bilayer of MoSSe (S-Mo-Se from the bottom) on MoSSe (Se-Mo-S from the bottom) sliding from AbA BcB to AbA CaC stacking, +4% equibiaxial strain, bottom-up stacking notation, uppercase anions by r2SCAN+rVV10 (remark: this method missed its lab check) → shear DW width (FK model) 3.44 nm
parallel GaSe bilayer along the AbbA BccB → AbbA CaaC sliding path, -2% equibiaxial strain, bottom-up stacking notation, uppercase anions by LDA (remark: the same calculation in r2SCAN+rVV10 missed its lab check) → shear DW width (FK model) 4.59 nm
AcBbA BcCaB to AcBbA CaAbC sliding transition in a bilayer of α-In$_{2}$Se$_{3}$-type In$_{2}$S$_{3}$ with the fourfold sides facing, +2% equibiaxial strain, bottom-up stacking notation, uppercase anions by rev-vdW-DF2 (remark: the same calculation in r2SCAN+rVV10 missed its lab check; a layer's own planes slip at some shifts, so it may keep its form only by symmetry) → shear DW width (FK model) 3.13 nm
bilayer of WSSe (Se-W-S from the bottom) on WSSe (S-W-Se from the bottom) sliding from AbA BcB to AbA CaC stacking, under a normal load of 2 GPa, stacking sequence read from the bottom, uppercase = anion by r2SCAN+rVV10 (remark: this method missed its lab check) → shear DW width (FK model) 3.49 nm
antiparallel bilayer of CdI$_{2}$-structured CaBr$_{2}$ translating from AbC AcB to AbC BaC stacking, atomic planes listed from the bottom, A/B/C for anions and a/b/c for cations by r2SCAN+rVV10 (remark: this method missed its lab check) → shear DW width (FK model) 3.06 nm
AbbA BccB-to-AbbA CaaC sliding transition of a parallel GaSe-type AlTe bilayer, atomic planes listed from the bottom, A/B/C for anions and a/b/c for cations by rev-vdW-DF2 (remark: the same calculation in r2SCAN+rVV10 missed its lab check; sensitive to the choice of valence shells) → shear DW width (FK model) 3.94 nm
antiparallel-stacked GeI$_{2}$ bilayer (interlayer sliding, AbC AcB → AbC BaC), atomic planes listed from the bottom, A/B/C for anions and a/b/c for cations by LDA (remark: the same calculation in r2SCAN+rVV10 missed its lab check) → shear DW width (FK model) 2.81 nm
AbbA BccB-to-AbbA CaaC sliding transition of a parallel GaSe-type AlS bilayer, atomic planes listed from the bottom, A/B/C for anions and a/b/c for cations by LDA (remark: the same calculation in r2SCAN+rVV10 missed its lab check) → shear DW width (FK model) 4.56 nm
parallel bilayer MoSi$_{2}$N$_{4}$ sliding AbBcBbA BcCaCcB → AbBcBbA CaAbAaC (sites lettered from the bottom, anions in capitals), -2% equibiaxial strain, bottom-up stacking notation, uppercase anions by optB86b-vdW (remark: the same calculation in r2SCAN+rVV10 missed its lab check) → shear DW width (FK model) 7.88 nm
bilayer of WSiGeN4 (N-Si-N-W-N-Ge-N from the bottom) on WSiGeN4 (N-Ge-N-W-N-Si-N from the bottom) sliding from AbBcBbA BcCaCcB to AbBcBbA CaAbAaC stacking, atomic planes listed from the bottom, A/B/C for anions and a/b/c for cations by LDA (remark: the same calculation in r2SCAN+rVV10 missed its lab check) → shear DW width (FK model) 7.21 nm